DFT results

PdSrBa (P3m1, #156) / r²SCAN+rVV10 / mean Bader charge (Ba) 0.87 e / mean Bader charge (Sr) 0.88 e / mean Bader charge (Pd) -1.75 e
Be₂NaCs₃H₈ (P3̄m1, #164) / r2SCAN / mean Bader charge (Cs) 0.80 e / mean Bader charge (Na) 0.85 e / mean Bader charge (Be) 1.62 e / mean Bader charge (H) -0.81 e
C10H9N3O2S2 (P-1) / r²SCAN+rVV10 / mean Bader charge (C) 0.33 e / mean Bader charge (H) 0.18 e / mean Bader charge (O) -1.19 e / mean Bader charge (N) -0.97 e / mean Bader charge (S) 0.15 e
Al₁₂Mg₁₆Sc (I4̄3m, #217) / r2SCAN / mean Bader charge (Sc) 1.34 e / mean Bader charge (Mg) 1.37 e / mean Bader charge (Al) -1.94 e
Ca₃Sr₂Ba₂ (P1̄, #2) / r2SCAN / mean Bader charge (Ba) 0.33 e / mean Bader charge (Sr) 0.33 e / mean Bader charge (Ca) -0.45 e
Al₄CuMg (Cmcm, #63) / r2SCAN / mean Bader charge (Mg) 1.57 e / mean Bader charge (Cu) -3.24 e / mean Bader charge (Al) 0.42 e
Ru₅V₆Nb (Cmmm, #65) / r2SCAN / mean Bader charge (Nb) 0.20 e / mean Bader charge (V) 0.99 e / mean Bader charge (Ru) -1.22 e
PdMg₂Si (P6₃/mmc, #194) / r2SCAN / mean Bader charge (Mg) 1.54 e / mean Bader charge (Pd) -2.46 e / mean Bader charge (Si) -0.62 e
Y3Rh3Ga8 (Immm) / r2SCAN / mean Bader charge (Y) 1.69 e / mean Bader charge (Rh) -1.00 e / mean Bader charge (Ga) -0.26 e
UCl3·7H2O (P-1) / r²SCAN+rVV10 / mean Bader charge (U) 2.33 e / mean Bader charge (O) -1.25 e / mean Bader charge (H) 0.62 e / mean Bader charge (Cl) -0.75 e
K2NaFeH6 (C2/c) / r2SCAN / mean Bader charge (K) 0.79 e / mean Bader charge (Na) 0.84 e / mean Bader charge (Fe) 0.76 e / mean Bader charge (H) -0.53 e
Rb6RaI8 (Fm-3m) / r²SCAN+rVV10 / mean Bader charge (Rb) 0.83 e / mean Bader charge (Ra) 1.53 e / mean Bader charge (I) -0.81 e
NiSrF₆ (R3̄, #148) / r²SCAN+U / mean Bader charge (Sr) 1.78 e / mean Bader charge (Ni) 1.89 e / mean Bader charge (F) -0.61 e
TiMn₂Ba₃O₉ (P6₃/mmc, #194) / r²SCAN+U / mean Bader charge (Ba) 1.60 e / mean Bader charge (Mn) 1.96 e / mean Bader charge (Ti) 2.36 e / mean Bader charge (O) -1.23 e
CaSnGeCl6 (P42nm) / r²SCAN+rVV10 / mean Bader charge (Ca) 1.60 e / mean Bader charge (Sn) 1.38 e / mean Bader charge (Ge) 1.22 e / mean Bader charge (Cl) -0.70 e
InIrTb (P6̄2m, #189) / r2SCAN / mean Bader charge (Tb) 1.58 e / mean Bader charge (Ir) -1.77 e / mean Bader charge (In) 0.19 e